Boltzmann equation in the hybrid HSE06 gives GaAlSb2 in R3m (temperature: 300) an average lattice thermal conductivity at 300 K from the Boltzmann transport equation (HSE06) of 43.25 W/m-K, a lowest directional lattice thermal conductivity at 300 K from the Boltzmann transport equation with HSE06 of 41.52 W/m-K, a HSE06 Boltzmann-transport lattice thermal conductivity anisotropy (highest/lowest direction) at 300 K of 1.06, a mean frequency-normalised phonon linewidth at 300 K from HSE06 Boltzmann transport of 0.36 % and a wave-like tunneling fraction of κ_L at 300 K from the Boltzmann transport equation with HSE06 of 0.12 %. Boltzmann equation in the hybrid HSE06 gives σ-Ni2P2O7 (temperature: 300) a mean frequency-normalised phonon linewidth at 300 K from HSE06 Boltzmann transport of 3.70 % and a wave-like tunneling fraction of κ_L at 300 K from the Boltzmann transport equation with HSE06 of 17.00 %. the bands' velocities (r2SCAN, with PBEsol's spin-orbit correction) predicts that Sc3SnO in P4/mbm has an unscreened plasma frequency (r2SCAN, spin-orbit corrected where applicable) of 2.34 eV. r²SCAN predicts that the (11-20) surface of SrTa4O11 in P6322 has an E_vac − E_VBM of 7.07 eV.